We ran rev-vdW-DF2 on Sc7Cl12 (space group R-3) (remark: has imaginary modes; open d shells are described poorly without a U) and found that its shortest chlorine-scandium distance is 2.545 angstrom and its nearest-neighbour Sc-Sc distance is 3.324 angstrom.